B3LYP-D4/C-PCM predicts that the reaction intermediate for Si–O bond cleavage by HF<sub>2</sub>⁻ in the SiO<sub>2</sub> cluster model Si(OH)F<sub>2</sub>-OSiH<sub>3</sub> in aqueous solution (no further explicit waters, etchant at 1 mol/L, associative path; at this point: adduct) has a silicon–oxygen separation along the bond to the leaving group of 1.656 Å. B3LYP-D4/C-PCM predicts that the third transition state in the aqueous cleavage of the Si-O bond of Si(NHSiH3)(OSiH3)(OH)-OSiH3 (a cluster model of silicon oxynitride) by water (helped by H3PO4) (3 further explicit waters, etchant at 1 mol/L, associative path; at this point: 2 H transfers) has a silicon–oxygen separation along the bond to the leaving group of 1.876 Å and an absolute value of the imaginary frequency of 648 1/cm.